{"formula": "F at the Σ9 (114)[1-10] symmetric tilt grain boundary in fcc Cu", "case": "one solute atom per 1.08 nm²", "xc": "RPBE", "remark": "only its sign in r2SCAN was checked against measurements", "solute-induced change in the work of separation per solute atom in the Rice-Wang model, lowest-energy site on either fracture surface (negative = embrittling) [eV]": -2.11}
{"formula": "N at the Σ19 (116) symmetric tilt grain boundary about [1-10] in bcc W", "case": "solute concentration at the boundary of 1 atom/0.62 nm²", "xc": "r2SCAN meta-GGA", "remark": "only its sign was checked against measurements; the host has moments that may be an artifact", "change in ideal work of separation per segregant atom, Rice-Wang thermodynamic model, segregant remaining at its as-fractured site (negative if embrittling) [eV]": -0.29, "change in work of separation per unit area (solute left in its as-cleaved position) [J m-2]": -0.08}
{"formula": "O substituting for N at the Σ5 (210)[001] symmetric tilt boundary in rocksalt TiN", "case": "solute concentration at the boundary of 1 atom/0.80 nm²", "xc": "r2SCAN meta-GGA", "remark": "not checked against measurements", "solute-induced change in the work of separation per solute atom in the Rice-Wang model, lowest-energy site on either fracture surface (negative = embrittling) [eV]": -0.38, "change in work of separation per unit area (solute at its most stable site on either fracture surface) [J m-2]": -0.08, "FS segregation energy of the solute from a substitutional site in bulk TiN, minimum-energy site on either fracture surface (negative = bound) [eV]": -0.69}
{"formula": "Mo (bcc) sigma-5 (310)[001] symmetric tilt boundary containing Au", "case": "solute concentration at the boundary of 1 atom/0.78 nm²", "xc": "RPBE", "remark": "only its sign in r2SCAN was checked against measurements", "solute-induced change in the work of separation per solute atom in the Rice-Wang model, lowest-energy site on either fracture surface (negative = embrittling) [eV]": -1.60}
{"formula": "Zn at the Rh/SiO2 coincidence phase boundary, (111) plane of Rh against the O-terminated (0001) plane of α-quartz SiO2", "case": "1 solute per 0.81 nm², 13:4 surface unit cell match, twist angle 13.9°, SiO2 strain -1.5% and -1.5%", "xc": "r2SCAN meta-GGA", "remark": "this method missed its lab check; an idealized interface, with no sites tried inside the SiO2; the host has moments that may be an artifact; the fracture surfaces are metastable; the bare oxygen-rich face may have a lower form", "free-surface minus interface segregation energy per solute atom (Rice-Wang, negative = embrittling), with the solute on the Rh fracture surface [eV]": -0.42, "change in the Griffith work of interfacial separation due to the solute (solute on the Rh fracture surface) [J m-2]": -0.08}
{"formula": "O at the coincidence interface of Cu(111) with two sheets of 2H-MoS2", "case": "1 solute per 1.04 nm², 19:12 surface unit cell match, twist angle 6.6°, MoS2 strain -0.2% and -0.2%", "xc": "RPBE+D4", "remark": "the same calculation in r2SCAN missed its lab check; an idealized interface, with no sites tried inside the MoS2", "free-surface minus interface segregation energy per solute atom (Rice-Wang, negative = embrittling), with the solute on the Cu fracture surface [eV]": -1.26}
{"formula": "Sn at the coincidence interface between Mo(110) and bilayer graphene", "case": "1 solute atom/1.12 nm², supercell matching 16:22 surface cells, rotation θ = 6.2°, ε(graphene) = -0.1%, -2.6%", "xc": "RPBE+D4", "remark": "the same calculation in r2SCAN missed its lab check; an idealized interface, with no sites tried inside the graphene; its dispersion energy is unsure; its electronic state is unsure", "free-surface minus interface segregation energy per solute atom (Rice-Wang, negative = embrittling), with the solute on the Mo fracture surface [eV]": -0.63}
{"formula": "germanium substituting for aluminum at the Σ5 (310)[001] symmetric tilt grain boundary in θ-CuAl2", "case": "solute concentration at the boundary of 1 atom/0.91 nm²", "xc": "r2SCAN meta-GGA", "remark": "not checked against measurements", "change in ideal work of separation per segregant atom, Rice-Wang thermodynamic model, segregant remaining at its as-fractured site (negative if embrittling) [eV]": -0.32, "change in work of separation per unit area (solute left in its as-cleaved position) [J m-2]": -0.06, "surface segregation energy from a substitutional site in bulk CuAl2, solute left at its as-cleaved site (negative if bound) [eV]": -0.49}